Calculated properties

## fcc copper
PBE results
density of states within about 0.2 eV of the Fermi level: 0.291 states/eV per atom
mean Fermi velocity: 11.01 10⁵ m/s

## In2AsP (P-4m2), +1.2% biaxial strain in the (001) plane
r2SCAN results
remark: without LO-TO splitting
highest zone-center phonon: 294 cm⁻¹